First-principles data

Mo(111): SiHOC(CH3)(CHC(CH3)(O))* -> SiOC(CH3)(CHC(CH3)(O))* + H* / rev-vdW-DF2 (remark: this method missed its lab check; the barrier may be far too high, as the path may not begin at the reactant's lowest pose) / ETS − EIS, with the adsorbed reactant as initial state 0.33 eV
Rh(111): BHOC(CF3)(CHC(CF3)(O))* -> BOC(CF3)(CHC(CF3)(O))* + H* / optB88-vdW//rev-vdW-DF2 (remark: the same calculation in rev-vdW-DF2 missed its lab check) / ETS − EIS, with the adsorbed reactant as initial state 0.03 eV
bond scission of adsorbed CH3CC that gives CH2CC* and H* on ruthenium (10-11) / r2SCAN+rVV10//rev-vdW-DF2 (remark: the same calculation in rev-vdW-DF2 missed its lab check) / ETS − EIS, with the adsorbed reactant as initial state 0.62 eV
the reaction N(CH3)2* → CH3NCH2* + H* on Ir(111) / optB88-vdW//rev-vdW-DF2 (remark: the same calculation in rev-vdW-DF2 missed its lab check) / ETS − EIS, with the adsorbed reactant as initial state 0.48 eV